DFT-r2SCAN gives the ordered Zr₀.₂₅Ti₀.₇₅MnFe (201) surface (P4̄m2, No. 115) a γ_surf of 2.38 J/m^2.